Calculated properties

Q: What does r²SCAN give for a Zn atom (neighbours O at 1.91, 1.97, 1.97 and 2.11 Å; nearest metal Ga at 2.79 Å) in amorphous InGaZnO4 quenched at 270 K/ps (undefected host, quenched structure no. 5) (remark: not checked against measurements; a learned potential made the glass)?
A: The Zn 1s binding energy shift in the initial-state approximation, relative to the Zn mean in the pristine film is -0.12 eV.